rhombohedral ordered In0.5Ga0.5P0.5Sb0.5 (R3m, #160) by optB88-vdW -> electronic density of states near the Fermi level (within about 0.2 eV) 0.140 states/eV per atom
La2PI2 (P-3m1), sheet, 3 layers by optB88-vdW -> electronic density of states near the Fermi level (within about 0.2 eV) 0.358 states/eV per atom